CCSD(T)//ωB97X-D3(BJ) gives the gas-phase dissociative electron attachment e⁻ + AsH(NEtMe)2 → As(NEtMe)2⁻ + H (remark: not checked against measurements) a thermochemical threshold at 0 K of 1.98 eV.
r2SCAN molecular dynamics gives one impact of a neutral 50 eV Ar atom on β-Si₃N₄(0001) with 6.0 NH₂ and 6.0 NH per nm² after 4.0 NH₂ per nm² were exchanged for F (normal incidence, impact parameters 1.43 Å to F (0.2 Å deep) and 1.64 Å to H (0.8 Å deep), slab at 0 K, depth measured from the topmost host atom, positive inward) (remark: one trajectory, not a mean) a kinetic energy of the target slab 33.7 fs into the simulation of 26.57 eV, a kinetic energy of the target slab 74.9 fs into the simulation of 9.73 eV, a kinetic energy of the target slab 164.5 fs into the simulation of 12.67 eV, a kinetic energy of the target slab 238.1 fs into the simulation of 11.44 eV and a kinetic energy of the target slab 312.4 fs into the simulation of 9.69 eV.
DFT (PBEsol) predicts that layered hexagonal AlN alloyed with Mg and Si (16.7% and 16.7% of the cation sublattice, respectively), flat layers imposed (lattice-matched in plane to wurtzite (0001), biaxially strained by +2%, one SQS supercell (Al₃₂Mg₈Si₈N₄₈)) (remark: not checked against measurements) has an a-axis lattice constant of 3.188 Å and a c of 4.315 Å.
DFT (r2SCAN) predicts that an O vacancy near the interfaces of ZrO₂ over SiO₂ on Si(001) (2.3 Å into the amorphous SiO2 from interface 3, the second interface of SiO2 with ZrO2, at a site bonded to 2 Si, Fermi level at the VBM of Si, against O2 molecules) (remark: one site in one model; includes a wider rearrangement of the stack; not converged with the cell's size; not checked against measurements) has a defect formation energy E_f for q = +2 of 6.55 eV.
DFT (PBEsol) gives wurtzite Al₀.₇₅Sc₀.₂₅N carrying Ti on the cation sublattice at 8.33% site occupancy and C on the anion sublattice at 8.33% site occupancy (stress-free, single Al₃₂Sc₁₂Ti₄C₄N₄₄ special quasirandom structure, collective polarization reversal through the hexagonal-BN-like intermediate) (remark: not checked against measurements) an energy barrier for polarization reversal of 61.1 meV per formula unit, a ΔE between final and initial polarization states, E_final − E_initial, with dopants kept on their original sites of 26.0 meV per formula unit and a Psp (half the switching charge along c) of 105.9 μC cm⁻².
r2SCAN+rVV10 predicts that Ta(NMe2)5 adsorbed on Ge(100)-(2×1), with one OH and one H on each dimer, and every OH on the same side of the row (molecular adsorption, coverage 0.78 nm⁻²) (remark: not checked against measurements; at best metastable, as a reacted form is lower in r2SCAN+rVV10) has a ΔE_ads (negative means binding) of -1.04 eV.
hybrid DFT (HSE06) gives V_P-N_P in ZB InP (charge 0, spin 1/2, about C1 symmetry, nucleus: N with 4 In at 2.22 to 2.25 Å, part of the defect, 2.25 Å from the atom with the most spin) (remark: this charge is never the stable one) a ¹⁴N HFC principal value Aii (lowest in magnitude) of 44.2 MHz, a principal component of A(¹⁴N) with the second-largest magnitude of 44.4 MHz, a largest-magnitude principal value of the ¹⁴N hyperfine tensor of 54.8 MHz and a core spin-polarisation contribution to the ¹⁴N Fermi contact term of -2.90 MHz.
DFT (r2SCAN) predicts that interstitial H near the interface of Al2O3 on cation-terminated In0.5Ga0.5As(001) (0.4 Å into the amorphous Al2O3 from interface 1, the upper cation-terminated (001) face of In0.5Ga0.5As against Al2O3, bonded to 1 O at charge +1, bonded to 1 In at charge -1, Fermi level at the VBM of In0.5Ga0.5As, against H2 molecules) (remark: one site in one model; not checked against measurements) has a defect formation energy E_f for q = +1 of -0.43 eV.
optB86b-vdW on r2SCAN geometries gives Cr_Ta in TaN (No. 189) (most stable of the symmetry-inequivalent sites) (remark: not checked against measurements; may not be converged with the cell's size) a dissolution energy of Cr with elemental bulk Cr and Ta as reference states of 1.78 eV.
PBEsol ΔSCF on HSE06 geometries predicts that an added S atom (bonded to 2 Zn at 2.24 to 2.26 Å, 1 Al at 2.29 Å and 1 Ga at 2.31 Å; 0.1 Å into the amorphous Al2O3 from the interface) at an O vacancy with added S (charge 0; 0.1 Å into the amorphous Al2O3 from the interface) in a stack of a-Al₂O₃-coated a-InGaZn₄O₇ (remark: atoms' shifts narrowly missed their lab check; one small model of the interface; includes a wider rearrangement of the stack) has a core-level S 2p3/2 binding energy (on a scale that puts the mean O 1s line of the amorphous Al2O3 at 531 eV, calibrated to one measured line of each element) of 161.93 eV.
ωB97M-V//ωB97X-D3(BJ) gives gaseous GeCl2(NEt2) (name: dichloro(diethylamido)germanium) (remark: spin-contaminated) a contribution of nitrogen 2p atomic orbitals to the molecular orbital that loses an electron on vertical ionization of 51 %, a contribution of chlorine 3p atomic orbitals to the molecular orbital that loses an electron on vertical ionization of 12 %, a contribution of germanium 4s atomic orbitals to the molecular orbital that loses an electron on vertical ionization of 12 %, a contribution of germanium 4p atomic orbitals to the molecular orbital that loses an electron on vertical ionization of 10 %, a contribution of carbon 2p atomic orbitals to the molecular orbital that loses an electron on vertical ionization of 8 % and a contribution of hydrogen 1s atomic orbitals to the molecular orbital that loses an electron on vertical ionization of 5 %.
RPBE//rev-vdW-DF2 predicts that AlH adsorbed on Al-terminated Ni2Al3(10-11) (remark: the same calculation in rev-vdW-DF2 missed its lab check) has an energy of formation from Al(s) and H₂(g) of -0.24 eV.
PBEsol ΔSCF on r2SCAN+rVV10 geometries predicts that a Cl atom (bonded to Si of the surface) of reacted TaCl5 (split into Cl3Ta (on Co and Si), Cl (on Si) and Cl (on Co and Si)) on bare CoSi2(111), ending in a Si-Co-Si trilayer (coverage 0.91 per nm²) (remark: not checked against measurements; other products may be lower) has a ΔEB(Cl 2p3/2) + Φ(adsorbate-free surface), relative to the average over 5 Cl bonded to Ta in gaseous TaCl₅ of -2.33 eV.
r2SCAN+rVV10 predicts that the band of the skeletal bend at Mo bonded to Cl and three O (mixed with the skeletal bend at In bonded to six O; In-O stretch of O bonded to In and Mo; 2 modes per cell) at the reacting site after the step O-H* + MoO2Cl2 → O-MoO2Cl* + HCl on hydroxylated bixbyite-type In₂O₃(111) (3.4 bridging OH nm⁻²) (simulation cell of 1.8 nm²) (remark: the product may have lower forms) has an assigned motion's contribution to the vibrational band of 48 %.
PBEsol on rescaled r2SCAN geometries predicts that the pair of off-center substitutional N atoms on Ni sites in NiSi (No. 62) (MnP-type lattice, supercell with 96 lattice sites, relaxed separation 3.08 Å, nominal site separation 3.34 Å, bridged by 1 host atom, 3 Si and 1 Ni in the coordination shell of each N) (remark: not checked against measurements; may include binding to the vacancy beside N; the interaction reaches far, so further shells and periodic images may matter) has an Eb (positive if bound) of -0.377 eV.
harmonic transition-state theory on RPBE//rev-vdW-DF2 predicts that the reaction Si2H6* → 2 SiH3* on Si-terminated PtSi(011) (axes b < a < c) precovered with 17.7 Pt per nm² (A = 1.58 nm²) (remark: a bond is so stretched that an adsorbate may be little more than its pieces; only an estimate, as no saddle converged; may be too fast, as any rise to the separated fragments isn't counted; a reactant or product has no intact minimum) has a lg(k_rev/s⁻¹) at 300 °C, site-normalised, unit coverages of -14.6.
r2SCAN ΔSCF on r2SCAN+rVV10 geometries predicts that a C atom (bonded to 3 H and C; one of 4 alike) of intact adsorbed Ti(OEt)4 on surface-hydroxylated (0001) α-Al₂O₃ (areal density of bridging OH = 15.3 nm⁻²) (adsorption density 0.73 nm⁻²) (remark: not checked against measurements) has a core-level C 1s binding-energy shift (relative to C bonded to 3 H and C in gaseous Ti(OEt)4) of -0.76 eV, an initial-state part of the C 1s shift (relative to C bonded to 3 H and C in gaseous Ti(OEt)4) of 0.01 eV and a final-state (screening) part of the C 1s shift (relative to C bonded to 3 H and C in gaseous Ti(OEt)4) of -0.77 eV.
optB86b-vdW on r2SCAN geometries gives Bi_Pt in PtAl₂ (No. 225) (remark: not checked against measurements) a dissolution energy of Bi with elemental bulk Bi and Pt as reference states of 3.20 eV.
LC-ωPBE-D3(BJ)/SMD//B3LYP-D4 predicts that the aqueous cleavage of the Si-As bond of SiH2(OH)-AsH2 (a cluster model of arsenic-doped silicon) by F⁻ with NH4⁺ (1 M pre-complexed etchant, +3 explicit H2O, associative route) (remark: this method missed its lab check; the change with temperature is unreliable) has a log10 of the Eyring rate constant per bond (s⁻¹) at 80 °C and 1 M preassociated etchant of 4.8.
r2SCAN+rVV10//rev-vdW-DF2 predicts that the reaction 13 Al(C2H5)3(g) + 5 Ni(CH2CHCH2)2(g) → Ni5Al3(s) + 10 Al(CH2CHCH2)(C2H5)2(g) + 19/2 C2H4(g) + 19/2 C2H6(g) (remark: this method missed its lab check, putting depositions too far uphill) has an electronic energy change of the reaction, ΔE of -7.84 eV, a ΔrG at 200 °C, pi = 1 bar for every gas of -14.15 eV, a ΔrG at 300 °C, pi = 1 bar for every gas of -15.43 eV and a ΔrG at 400 °C, pi = 1 bar for every gas of -16.65 eV.
rev-vdW-DF2 predicts that the bond-breaking step CH₃OH* → CH₃O* + hydrogen adatom on molybdenum (321) with a preadsorbed (CH₃)₃CN density of 3.0 nm⁻² (A = 1.67 nm²) (remark: this method missed its lab check on clean surfaces' barriers; the layer has a lower arrangement that the search missed; the search may have missed a lower arrangement of the layer; any barrier to entering the layer is left out) has a transition-state energy relative to the gas-phase reactant of -0.53 eV.
LAK on r2SCAN geometries predicts that an O atom (bonded to 3 In; 3.20 Å from the defect) at interstitial H (charge +1; as a hydroxyl; nearest metals In at 2.6 Å, In at 2.6 Å, In at 2.7 Å, In at 2.7 Å and In at 2.8 Å) in amorphous indium gallium zinc oxide with an atomic ratio of In:Ga:Zn = 5:1:3 (remark: such values missed their lab check; a learned potential made the glass) has an oxygen-17 quadrupolar coupling C_Q of 4.86 MHz.
hybrid DFT (HSE06) predicts that Cl_O in m-ZrO₂ (3-fold Zr-coordinated O site, mean distance 2.09 Å, total magnetic moment 1 μB for q = 0 and 0 μB for q = -1) (remark: such barriers missed their lab check, and real ones can be far lower) has a classical electron capture barrier at charge 0 from the configuration coordinate diagram of 0.06 eV and a Marcus barrier height for electron trapping at the defect with charge 0 of 0.07 eV.
DFT (r2SCAN) predicts that Zn_Sn-N_O in rutile SnO₂ (No. 136) (most stable geometry for each charge state) (remark: the supercell may bias an open shell's anisotropy; not checked against measurements) has a lowest eigenvalue of the elastic dipole tensor in charge state 0 (positive for lattice expansion) of -1.0 eV, a P2 (q = 0), elastic dipole tensor eigenvalue with P1 ≤ P2 ≤ P3 (positive for expansion) of 5.2 eV and a largest principal value of the elastic dipole tensor in charge state 0 (positive for lattice expansion) of 10.7 eV.
DD-r2SCAN predicts that Si on Hf's site next to a vacancy of O in HfZrO4 (Pc) (on the O site with 2 Hf + 1 Zr neighbours at a mean 2.11 Å, net spin 0 μB at charge 0 and 1 μB at charge -1, in a metastable form at charge -1) (remark: it has rearranged away from the named sites; the host also self-traps holes; such values missed their lab check) has an Eem for hole capture at q = -1 (vertical, if radiative) of 4.53 eV and a vertical photoionization energy for hole emission from charge state 0 of 6.31 eV.
RPBE on rescaled r2SCAN geometries gives C diffusing interstitially in NbSi₂ (No. 180) (remark: not checked against measurements) an activation barrier for 3D migration neglecting zero-point vibrational energy of 0.99 eV and a migration energy Em for three-dimensional diffusion including r2SCAN ZPE of 0.97 eV.
r2SCAN+rVV10 gives B/Y co-doped zinc-blende AlN (8.33% B and 8.33% Y, as fractions of cation sites) (σ = 0, single SQS configuration, Al₄₀B₄Y₄N₄₈) a mean Bader net atomic charge on aluminum of 2.48 e, a mean Bader net atomic charge on yttrium of 1.94 e, a mean Bader net atomic charge on boron of 2.15 e and a mean Bader net atomic charge on nitrogen of -2.41 e.
optB88-vdW//rev-vdW-DF2 gives the reaction CH3CH2OH* → CH3CH2O* + H* on Ru(0001) precovered with 1.3 dmpd per nm² (1.59 nm² cell, dmpd: 2,4-dimethylpentadienyl) (remark: not checked against measurements) an energy change of the surface reaction, each species adsorbed on its own of -0.63 eV.
harmonic transition-state theory on RPBE//rev-vdW-DF2 gives the reaction Ru(C6H6)(chd)* → Ru(C6H6)* + chd* on Al-terminated RuAl(100) precovered with 22.3 Ru per nm² (1.61 nm² cell, chd: 1,3-cyclohexadiene) (remark: the search may have missed a lower arrangement of the layer; no saddle, and the path may rise further; may be too fast, as any rise to the separated fragments isn't counted) a log10 of the reaction probability per gas-surface collision at 300 °C of 0.0.
ωB97M-V/SMD//B3LYP-D4 predicts that the aqueous-phase Si–O bond-breaking reaction between HF and Si(OH)F₂-OH (associative attack at 1 molar etchant, with 3 more water molecules included explicitly) (remark: this method missed its lab check) has a ΔG(INT1, adduct) at 25 °C relative to separated reactants of 12.0 kJ/mol, a Gibbs energy ΔG of the 2nd intermediate (addition complex) relative to the infinitely separated reactants at 25 °C of 11.1 kJ/mol and a Gibbs free energy of the product complex relative to the separated reactants at 25 °C of 13.9 kJ/mol.
PBEsol on r2SCAN geometries gives vacancy-mediated Ga diffusion in NbN (No. 187) (substituting for Nb, as a complex with a vacant Nb site) (remark: not checked against measurements) a binding energy of the solute–vacancy pair (positive values mean binding) of 0.35 eV.
binary-encounter-Bethe (BEB) theory on G0W0 levels//ωB97X-D3(BJ) predicts that gaseous Ga(OMe) (name: methoxogallium) (remark: not checked against measurements) has an electron ionization (EI) cross-section peak energy of 79 eV.